Calculated properties

[Ir(OH)3(H2O)3] in aqueous solution (oct., spin mult. 1) was studied in ωB97M-V/SMD//B3LYP-D4 with no outer waters, where its iridium–hydroxo Wiberg bond order (WBO) equals 0.55 and its Ir–O(water) Wiberg bond order equals 0.27.